First-principles data

According to rVV10, triclinic C7H10NO5P [P-1, no. 2] (under 2 GPa) has a calculated band gap of 3.23 eV. According to r²SCAN, monoclinic Au1 Sb1 Se1 [C2/m, no. 12] has a volume of 25.9 Å³/atom. At the WC level, orthorhombic Ba2 Pd1 Ru1 Zn1 [Imm2, no. 44] shows a density of states within about 0.2 eV of the Fermi level of 0.546 states/eV per atom. At the rVV10 level, orthorhombic As4 Ba3 Bi1 [Immm, no. 71] shows a lowest optical phonon at the zone centre (negative if imaginary) of 42.10 cm⁻¹.